Calculated properties

At the r2SCAN+rVV10 on rev-vdW-DF2 geometries level, an ordered monolayer of the carboxylic acid C19H38O2 (R-COOH → RCOO* + ½ H2, R = octadecyl) on bare (110)-oriented niobium surface (grafting density 5.21 molecules/nm², 2 per simulation cell) (remark: this kind of calculation missed its lab check; such changes were mostly too negative; a carboxylate has bent over, and binds through its carbon too) shows a ΔWF upon coating of -1.25 eV.